Within DFT-r2SCAN, lanthanum thorium cobalt boride (LaThCo4B4) (space group Cmmm) is found to have a magnetic moment per atom of 0.0 μB per atom.

Within DFT-r2SCAN, CoHfPd11ScTi2 (space group Amm2) (remark: the magnetic order is undecided) is found to have a magnetic moment per atom of 0.1 μB per atom.